Simulation summary

When Ge2TeSe in Pmc21 (+1.2% (001) biaxial strain) is calculated with rVV10, the largest Ge–ligand distance in the first coordination shell is 2.837 angstrom and the relative change in the (001) interplanar spacing is -0.869 %.
When Ge4S3Se5 in C2 (-1% (001) biaxial strain) is calculated with PBE, the largest Ge–ligand distance in the first coordination shell is 2.393 angstrom and the relative change in the (001) interplanar spacing is 0.253 %.